Q: What does HSE06-D3(BJ)//r2SCAN+rVV10 give for the reaction O-AlEt2* + O3 → O-AlEt(CH2CH2-OOOH)* (oxidant's insertion; following O-H* + AlEt3 → O-AlEt2* + C2H6; the grafted Al is bonded to one O and one OH of the surface) on hydroxylated α-Al2O3(0001) surface (15.3 bridging OH nm⁻²) (A = 1.37 nm² per surface cell) (remark: not checked against measurements; its electronic state is in doubt)?
A: The adsorption energy prior to reaction, negative for binding is -0.18 eV.

Task: estimate the HSE06-D3(BJ)//r2SCAN+rVV10 result for the etch step (*Si)2(*SiF)SnF + HF(g) → (*Si)2SnF2 + *SiHF (HF breaking the Sn-Si dimer bond; Sn in place of the reacting Si atom) on F-Si(100) surface (2×1, 1 F on each dimer atom) (simulation cell of 1.18 nm²) (remark: not checked against measurements).
Answer: pre-reaction adsorption energy (negative = favorable) -0.55 eV

Q: What does r2SCAN+rVV10 give for the reaction Mg(C5H5)2(g) → MgC5H5* + C5H5* (dissociative adsorption; MgC5H5 goes to the Ga atom and C5H5 to the P atom) at two top atoms that face each other across a trough (bare Ga and bare P) on clean (110) face of GaP (A = 1.25 nm² per surface cell) (remark: not checked against measurements)?
A: The adsorption energy prior to reaction, negative for binding is -1.07 eV and the E_rxn (product vs. separated reactants) is -0.24 eV.

Q: What does RPBE//r2SCAN+rVV10 give for the reaction O-H* + Sb(NMe2)3 → O-Sb(NMe2)2* + HNMe2 (first ligand exchange) on α-cristobalite SiO2(101) with 4.9 single silanols per nm² (1.63 nm² cell) (remark: not checked against measurements)?
A: The adsorption energy prior to reaction, negative for binding is 0.13 eV, the energy change on going from the separated reactants to the separated products is -0.56 eV, the ΔE_rxn from the separated reactants to the adsorbed products, prior to desorption is 0.16 eV and the E_des (product) is -0.72 eV.